First-principles data

Formula	Space group	Case	Functional	E_vac − E_VBM [eV]	lab value
LiPbF3	R3m	(11-20) surface	r²SCAN	7.76	-
BaK₂O₂	P3̄m1	(0001) surface plane	r2SCAN+rVV10	1.53	-
RaSeS	P1̄	(112̄) surface plane	r2SCAN+rVV10	4.87	-
rocksaline WMgN₂	-	(0001) surface plane	r²SCAN	3.68	-
LuLaSe₃	Cmcm	(011) surface plane	r2SCAN+rVV10	5.94	-
ZrGe₂N₄	P3̄m1	(0001) surface plane	r2SCAN+rVV10	6.68	-
LaPaO4	P4/mmm	(101) surface	r2SCAN+rVV10	6.22	-
InPS₄	C2/m	(001) surface plane	r2SCAN+rVV10	6.41	-
Mg2ZnI6	P-31m	(0001) surface	r2SCAN+rVV10	6.63	-
hexagonal K₃Sb	-	(0001) surface plane	r2SCAN+rVV10	2.41	K3Sb (phase not stated): ionisation energy = 2.6 eV (film, effective photoemission threshold of photocathode)
CsLuTe2	P-3m1	(10-12) surface	r2SCAN+rVV10	4.12	-
Al₃ScSiC₄	P3m1	(112̄0) surface plane	r²SCAN	4.62	-
CuBiSe₂	P6₃mc	(101̄0) surface plane	r2SCAN+rVV10	4.84	-
LaN	Imm2	(010) surface plane	r²SCAN	2.86	-
TiAgLaO₄	P4/nmm	(001) surface plane	r²SCAN	5.56	-
PtLi₂O₃	C2/m	(131) surface plane	r²SCAN	4.97	-
ScKCl₂F₂	P4/mmm	(001) surface plane	r²SCAN	5.76	-
CuSr₂O₂Cl	R3̄m	(101̄4) surface plane	r2SCAN+rVV10	3.71	-
K2BeO2	P21/c	(10-1) surface	r2SCAN+rVV10	3.19	-
Rb₃BN₂	I4/mmm	(101) surface plane	r2SCAN+rVV10	0.98	-
Bi₂NF₃	C2	(001) surface plane	r2SCAN+rVV10	5.51	-
HfNF	R3̄m	(0001) surface plane	r²SCAN	6.26	-
InAuCl₆	C2	(001) surface plane	r2SCAN+rVV10	7.86	-
Yb2RuH6	Fm-3m	(111) surface	r2SCAN+rVV10	1.77	-
ScLuN₂	R3̄m	(101̄4) surface plane	r²SCAN	3.43	-
KZnSb	P63/mmc	(0001) surface	GGA-PBE	1.60	-
Tl₂OBr₂Cl₂	I4/mmm	(001) surface plane	r2SCAN+rVV10	7.92	-
SnBaF₆	R3̄m	(112̄0) surface plane	r²SCAN	9.63	-
TaCa₂Na₃O₆	Fddd	(103) surface plane	r2SCAN+rVV10	4.46	-
Ra3BiBO3	P-421m	(001) surface	r2SCAN+rVV10	3.18	-
BaCCl	C2/m	(001) surface plane	vdW-DF-cx	6.23	-
NiY₂BaO₅	P4/mbm	(101) surface plane, non-spin-polarized	r²SCAN	3.70	-